DFT results

Compound & Theory & Remark & Result \\
\hline
Cu adatom on pseudomorphic 2 ML Pt/Ru(0001) & transition-state theory on r2SCAN+rVV10 & not checked against measurements; the added element's arrangement is assumed; only a scale, as the barrier is under 3 kT & hopping rate per path in the easiest direction at 400 °C 1.4e+11 s⁻¹ \\
a single Mo adatom on Mo(110) with Zr in a quarter of its top layer & transition-state theory on r2SCAN+rVV10 & not checked against measurements; the added element's arrangement is assumed & hopping rate per path in the easiest direction at 25 °C 2.2e-19 s⁻¹; hopping rate per path in the easiest direction at 100 °C 4.8e-13 s⁻¹; hopping rate per path in the easiest direction at 250 °C 8.2e-06 s⁻¹; hopping rate per path in the easiest direction at 400 °C 0.084 s⁻¹ \\
single Ru adatom on Ga-substituted Co(0001) (Ga in 1/4 of the top layer) & transition-state theory on r2SCAN+rVV10 with RPBE's prefactor & not checked against measurements; the added element's arrangement is assumed & hopping rate per path in the easiest direction at 25 °C 13 s⁻¹; hopping rate per path in the easiest direction at 100 °C 2200 s⁻¹; hopping rate per path in the easiest direction at 250 °C 750000 s⁻¹; hopping rate per path in the easiest direction at 400 °C 1.9e+07 s⁻¹ \\
Rh monomer on Cu(100) & transition-state theory on RPBE with r2SCAN+rVV10's prefactor & the same calculation in r2SCAN+rVV10 missed its lab check on barriers & hopping rate per path in the easiest direction at 25 °C 0.0074 s⁻¹; hopping rate per path in the easiest direction at 100 °C 6.8 s⁻¹; hopping rate per path in the easiest direction at 250 °C 16000 s⁻¹; hopping rate per path in the easiest direction at 400 °C 1.2e+06 s⁻¹ \\